DFT results

Within DFT (PBE), InGaNAs [R3m] is found to have a formation energy of -0.07 eV/atom.
Within DFT (PBEsol), Ta2Ti2Si3Ge [Pm] is found to have a formation energy of -0.43 eV/atom.